Relaxed structures from a DFT study of a Si vacancy near the interface of SiO2 on Si0.75Ge0.25(001) strained to Si

They can include metastable forms and reference structures, such as a clean host or a free molecule. Learned potentials proposed many of the starting structures, and made any amorphous part.

A periodic cell (Ge40H12O138Si225, charge -2), relaxed in HSE06:
415
Lattice="10.8886 10.8886 0 -10.8886 10.8886 0 0.5327 0.1803 30.2467" pbc="T T T"
O -8.063 8.2 0.182
O 2.827 8.206 0.175
O -2.559 2.718 0.286
O -2.554 13.606 0.282
Si 1.67 7.111 0.624
Si -6.461 15.03 0.642
Si 1.67 17.991 0.623
Si -6.943 9.321 0.663
Si 3.951 9.325 0.651
Si -9.593 12.173 0.728
Si 1.295 12.181 0.721
Si 4.425 15.02 0.657
Si -3.412 7.392 0.809
Si -1.717 9.129 0.784
Si -3.631 12.463 0.792
Si 7.257 12.456 0.787
Si -3.415 18.275 0.801
Si -1.722 20.009 0.777
Si -1.445 3.788 0.872
Si -1.439 14.675 0.869
Si 2.842 5.436 1.872
Si 2.836 16.318 1.875
Si -2.557 5.533 2.015
Si -5.293 8.214 1.976
Si 0.115 8.221 2.006
Si 5.597 8.216 1.97
Si -8.06 10.928 1.999
Si 2.831 10.933 1.989
Si -2.553 16.421 2.009
Si 0.11 19.099 1.995
Si -2.583 10.868 2.129
Si 8.307 10.861 2.123
Si -5.199 13.673 2.072
Si 5.689 13.662 2.076
Si 0.065 2.617 2.195
Si 0.064 13.504 2.197
Si 1.524 4.079 3.332
Si -6.674 6.793 3.29
Si 4.222 6.798 3.289
Si -6.669 12.308 3.341
Si 4.215 12.306 3.346
Si 1.518 14.969 3.337
Si -3.888 4.156 3.429
Si -1.174 6.822 3.408
Si -9.407 9.558 3.374
Si -4.022 9.566 3.434
Si 1.492 9.575 3.382
Si 6.87 9.562 3.433
Si -3.881 15.051 3.426
Si -1.175 17.709 3.407
Si -1.264 12.194 3.548
Si 9.627 12.184 3.541
Si -8.006 8.185 4.692
Si -2.579 8.205 4.741
Si 2.895 8.192 4.693
Si -8 13.661 4.738
Si 2.886 13.666 4.742
Si -2.574 19.092 4.744
Si -2.568 2.766 4.808
Ge 0.164 5.421 4.779
Ge -5.346 5.465 4.773
Ge -5.368 10.933 4.81
Ge 5.523 10.93 4.806
Si -2.56 13.671 4.818
Ge 0.165 16.317 4.786
Ge -5.331 16.363 4.776
Ge 0.144 10.86 4.874
Ge 0.138 21.725 4.864
Si -1.207 4.069 6.197
Ge 1.554 6.846 6.154
Ge -3.939 6.858 6.176
Si -6.722 9.524 6.165
Si -1.259 9.503 6.208
Si 4.188 9.52 6.175
Ge -9.355 12.294 6.181
Ge -3.944 12.317 6.201
Ge 1.524 12.333 6.207
Ge 6.942 12.306 6.207
Si -6.678 14.988 6.172
Si -1.206 14.982 6.216
Si 4.194 14.99 6.186
Ge -3.919 17.749 6.191
Ge 1.546 17.74 6.171
Si -1.26 20.383 6.221
Si -2.574 5.435 7.536
Si 0.121 8.166 7.548
Si 0.136 2.736 7.586
Si 2.895 5.465 7.564
Si -5.339 8.22 7.561
Si 5.587 8.229 7.584
Si -8.03 10.884 7.57
Si -2.569 10.911 7.569
Si 2.853 10.887 7.55
Si 8.311 10.898 7.582
Si -5.321 13.674 7.57
Si 0.148 13.693 7.636
Si 5.55 13.661 7.568
Si -2.542 16.357 7.578
Si 2.885 16.361 7.588
Si 0.133 19.071 7.576
Si 1.539 4.081 8.901
Si -1.235 6.802 8.893
Si 4.231 6.852 8.931
Si 1.488 9.521 8.9
Si -3.951 9.561 8.908
Si -6.68 12.295 8.883
Si -1.232 12.296 8.942
Si 4.177 12.29 8.882
Si -3.91 14.995 8.917
Si 6.956 14.98 8.913
Si 1.49 20.425 8.939
Si 6.982 9.546 8.974
Si 9.659 12.259 8.951
Si 1.515 15.068 9.006
Si -1.211 17.734 8.957
Si 4.2 17.758 8.952
Si -2.598 8.164 10.234
Ge 0.12 5.405 10.271
Si 2.851 8.203 10.292
Ge -5.332 10.943 10.284
Ge 0.115 10.867 10.309
Ge 5.52 10.928 10.275
Si -7.99 13.642 10.282
Si 2.879 13.646 10.293
Si 8.294 13.632 10.303
Si -2.547 13.686 10.323
Ge 5.575 16.34 10.299
Ge -5.269 16.365 10.312
Si 2.867 19.13 10.346
Si -2.474 19.128 10.358
Ge 0.108 21.755 10.362
Ge 0.182 16.491 10.454
Si -1.227 4.056 11.7
Ge -3.928 6.844 11.716
Ge 1.516 6.783 11.684
Si -1.287 9.468 11.652
Si 4.165 9.573 11.686
Si -6.732 9.658 11.702
Ge -9.279 12.232 11.696
Ge -3.958 12.337 11.707
Ge 1.532 12.267 11.697
Ge 6.87 12.314 11.716
Si -6.63 14.968 11.678
Si -1.198 15.025 11.732
Si 4.208 14.975 11.7
Ge -3.858 17.749 11.725
Si -1.099 20.331 11.883
Ge 1.522 17.973 11.986
Si 8.215 10.808 12.944
Si 0.161 2.685 13.01
Si 0.041 8.086 13.022
Si 5.552 8.235 13
Si -5.383 8.251 12.987
Si -2.659 10.816 12.991
Si -2.561 5.418 13.083
Si 2.923 5.408 13.057
Si 2.854 10.896 13.144
Si 0.15 13.627 13.057
Si 2.915 16.338 13.083
Si -8.172 10.752 13.217
Si -5.317 13.694 13.16
Si 5.514 13.685 13.168
Si -2.454 16.418 13.151
Si 0.494 19.52 13.822
Si -1.274 12.178 14.242
Si 9.582 12.161 14.198
Si 1.417 9.415 14.32
Si 1.562 4.013 14.372
Si 4.256 6.872 14.358
Si -4.028 9.51 14.406
Si 6.876 9.524 14.418
Si -6.72 12.247 14.426
Si 1.544 14.961 14.418
Si 4.205 17.806 14.385
Si -1.252 6.76 14.501
Si 6.959 15.031 14.494
Si -3.858 15.059 14.487
Si 4.167 12.311 14.564
Si -1.126 17.817 14.563
Si -0.113 21.381 15.332
Si 2.497 19.009 15.482
Si -0.001 10.743 15.579
Si 8.348 13.507 15.65
Si 2.79 8.118 15.703
Si -2.544 13.5 15.689
Ge 0.193 5.328 15.795
Ge 5.723 5.689 15.835
Ge -5.141 5.771 15.817
Si -2.646 8.19 15.783
Si 8.179 8.151 15.825
Si 3.035 2.863 15.857
Ge -5.39 10.867 15.859
Ge 5.558 10.896 15.894
Si 3.005 13.866 15.943
Ge 0.164 16.26 15.86
O -9.845 11.383 16.129
O 1.075 11.728 16.323
Si -0.759 3.439 16.889
Si -7.111 9.515 16.906
Si 4.157 4.513 17.048
Si 9.349 9.698 17.028
Si -0.841 14.442 16.981
Si 1.787 6.508 17.096
Si 3.932 9.593 17.087
Si -1.503 9.732 17.056
Si -3.654 11.995 17.106
Si 7.291 12.029 17.116
Si 4.206 15.497 17.065
Si 1.82 17.43 17.094
Si 0.801 1.69 17.217
O 2.295 2.321 17.264
Si 0.808 12.869 17.439
O 2.306 13.5 17.439
Ge 6.851 7.13 17.508
Ge -3.991 7.184 17.494
O 2.975 5.51 17.625
O -2.561 10.87 17.611
O 8.374 10.902 17.613
H -7.911 10.463 17.727
O 3.037 16.482 17.667
H 2.997 10.514 17.786
H -1.101 3.755 18.298
O -5.907 14.812 18.329
O 5.041 14.86 18.314
O -0.906 19.828 18.349
O 1.094 7.186 18.409
O -0.9 8.951 18.374
O -4.109 12.869 18.413
O 6.816 12.891 18.422
H -1.264 14.792 18.35
O 1.092 18.072 18.415
Si -5.694 8.541 18.491
O 0.309 1.067 18.641
Si 5.294 8.543 18.614
O 0.349 12.098 18.788
O -3.317 4.46 19.121
Si -0.266 7.661 19.125
Si -4.59 14.262 19.071
Si 6.336 14.288 19.07
O -3.371 15.338 19.127
Si -0.276 18.543 19.109
O -1.304 6.406 19.155
O -1.333 17.297 19.161
O -5.157 9.875 19.326
Si -2.883 6.02 19.352
Si -2.909 16.893 19.353
O 5.917 9.828 19.452
O -6.214 7.527 19.694
O 4.7 7.544 19.787
Si 0.059 1.197 20.226
Si 0.04 12.12 20.36
O 0.138 8.14 20.621
O -5.043 13.972 20.584
O 5.849 13.998 20.573
O 0.121 19.02 20.609
O 0.725 2.58 20.719
O -1.552 12.061 20.708
O 9.371 12.071 20.669
Si -5.306 10.391 20.851
Si 5.649 10.409 20.938
O -10.17 10.763 20.909
O 0.665 13.479 20.938
O -3.115 6.305 20.956
O 0.699 10.771 20.983
O -6.268 11.672 21.024
O 4.657 11.678 21.003
O -3.161 17.185 20.952
O -7.621 13.877 21.233
O 3.261 13.859 21.225
Si -6.347 7.657 21.299
Si 4.554 7.688 21.391
O -3.854 10.824 21.391
Si -6.175 13.227 21.447
Si 4.724 13.237 21.431
O 7.059 10.908 21.522
O 1.586 4.965 21.581
Si 0.03 9.427 21.588
Si 0.047 20.324 21.55
Si 1.759 3.338 21.692
O -5.965 9.181 21.712
O 1.588 15.838 21.671
O 3.032 18.142 21.711
O 3.034 7.282 21.766
O 4.946 9.214 21.795
O 9.366 9.732 21.831
Si -2.333 11.117 21.776
Si 8.616 11.161 21.788
Si 1.794 14.221 21.806
O -1.545 9.707 21.85
O -5.366 6.669 22.115
O 5.525 6.696 22.212
Si -3.877 6.114 22.373
Si -3.871 17.004 22.395
Si 2.304 6.062 22.532
Si 2.329 16.965 22.559
O -3.915 4.564 22.858
O -3.92 15.452 22.875
O 0.764 9.135 22.989
O -5.677 13.412 22.979
O 5.213 13.423 22.967
O 0.787 20.049 22.953
O 1.417 2.804 23.18
O -2.28 11.829 23.219
O 8.737 11.866 23.234
O 3.433 5.235 23.341
O 1.574 13.684 23.311
O 3.477 16.159 23.365
O 1.284 6.659 23.63
O -3.216 6.964 23.592
O -3.152 17.849 23.581
O 1.34 17.599 23.661
Si -4.704 14.392 23.821
Si 6.199 14.39 23.809
H 1.841 3.205 23.941
H 2.009 14.118 24.049
Si 0.634 8.037 24.159
Si 0.669 18.982 24.151
O -0.903 7.749 24.471
O -0.861 18.677 24.487
O 7.208 13.45 24.645
Si -2.824 12.106 24.701
Si 8.104 12.106 24.69
O -3.703 13.462 24.68
Si 3.896 5.125 24.871
Si -2.337 7.226 24.924
O -5.587 15.235 24.884
O 5.331 15.226 24.891
Si 3.929 16.011 24.894
Si -2.292 18.127 24.921
O 7.211 10.814 25.14
O -3.71 10.824 25.185
O 4.06 6.587 25.527
O 1.338 8.579 25.491
O 1.377 19.566 25.463
O 2.72 4.245 25.56
O 2.748 15.118 25.563
O 4.081 17.46 25.573
O -1.547 12.361 25.665
O 9.337 12.358 25.706
O -2.131 16.731 25.742
O -2.175 5.835 25.753
O -2.957 8.379 25.891
O 7.949 8.378 25.885
O 5.443 8.846 25.952
O -5.463 8.851 25.988
H 2.782 10.582 26.035
Si 6.888 9.576 26.145
H -8.042 10.622 26.123
Si -4.015 9.574 26.175
O 0.761 2.706 26.402
O 0.77 13.586 26.396
Si 4.543 7.669 26.631
Si 2.115 9.419 26.631
Si -6.351 7.668 26.671
Si -8.751 9.453 26.655
Si -0.735 13.129 26.828
Si -0.737 2.249 26.855
Si 2.033 3.59 26.861
Si 2.039 14.469 26.86
O -1.537 3.624 27.2
Si -1.916 5.206 27.222
O -1.53 14.505 27.182
Si -1.904 16.089 27.21
O -7.668 8.391 27.274
O 3.238 8.402 27.251
O 6.92 10.212 27.642
O -7.759 13.536 27.575
O 3.131 13.532 27.586
O 5.393 6.835 27.741
O -3.967 10.198 27.676
O -5.572 15.045 27.655
O 5.309 15.059 27.668
O -5.495 6.849 27.786
O 1.069 9.944 27.751
O 1.626 15.673 27.841
O 1.068 20.848 27.762
O 1.624 4.785 27.854
O -0.695 6.036 27.919
O -0.694 16.916 27.929
O -0.571 12.054 28.036
O -5.523 12.348 28.009
O 5.373 12.357 28.003
O -3.276 16.274 28.035
O -3.278 5.39 28.063
O 10.328 12.074 28.07
Si -6.313 13.732 28.265
Si 4.579 13.736 28.27
Si -4.856 16.349 28.322
Si 6.031 16.354 28.349
Si 6.163 11.139 28.737
Si 0.576 5.549 28.812
Si 0.136 10.783 28.776
Si 11.022 10.787 28.792
Si -4.731 11.138 28.754
Si 0.582 16.429 28.81
O -0.946 9.776 29.449
O 9.933 9.773 29.443
O 1.382 6.744 29.542
O 1.391 17.624 29.536
H -3.153 7.329 29.62
O -5.774 10.21 29.571
O 5.124 10.207 29.557
H -3.157 18.209 29.613
O -3.665 11.846 29.728
O 7.231 11.841 29.717
O 4.425 14.048 29.85
O -6.471 14.056 29.842
O -0.001 4.492 29.872
O 0.015 15.368 29.872
O -5.105 16.275 29.926
H 2.398 2.425 30.029
O 0.996 11.304 30.031
H 2.398 13.338 30.04
O 5.786 16.269 29.951
O -9.902 11.284 30.062
